Calculated properties

strontium calcium silver phosphide SrCaAgP in F-43m, #216
functional: GW (G0W0@r2SCAN)
calculated band gap: 0.38 eV

Tl2Te5 in I4/m
functional: hybrid DFT (HSE06)
calculated band gap: 0.72 eV

strontium magnesium selenide SrMgSe<sub>2</sub> in R-3m, #166, biaxial ε<sub>∥</sub> = +1%, (0001) plane
functional: DFT (r2SCAN)
calculated band gap: 2.78 eV

4H-ZnS, biaxial ε<sub>∥</sub> = +1.2%, (0001) plane
functional: hybrid DFT (HSE06)
calculated band gap: 3.41 eV
lab value: unstrained ZnS (4H, P63mc): band gap = 3.85 eV